Simulation summary

B at the Σ7 (21-30)[0001] STGB of Ru (hcp), 1.64 solute atoms per nm² by RPBE (remark: the same calculation in r2SCAN missed its lab check) → most negative segregation energy among the sites, from the most stable site in bulk Ru (negative = attractive) -1.76 eV